[r2SCAN+rVV10] La3Au3Sb4 [I-43d, No. 220], 121Sb nuclear gamma resonance (NGR) spectrum: isomer shift at Sb nuclei (InSb standard) = 0.36 mm/s, Sb Mössbauer quadrupole coupling constant e²qQ = 10.49 mm/s, main component V_zz of the EFG tensor at Sb = -23.9 ×10²¹ V/m², EFG asymmetry parameter η at the Sb site = 0.00
[r2SCAN] YRuIn4 [Pmma, No. 51]: minimum ruthenium–indium bond distance d_min = 2.61 Å, minimum yttrium–ruthenium bond distance d_min = 2.91 Å
[r2SCAN] Zn3Ga4Al [R-3m, No. 166]: intraband plasma frequency = 10.19 eV, v_F,rms = 14.2 ×10⁵ m/s, ρ·λ = 6.95 ×10⁻¹⁶ Ω m², smallest principal plasma frequency = 10.04 eV, maximum plasma frequency = 10.48 eV, resistivity scaling figure of merit ρλ for the best axis = 6.86 ×10⁻¹⁶ Ω m²
[r2SCAN] CsVN2 [Fd-3m, No. 227]: formation energy per atom = -0.96 eV per atom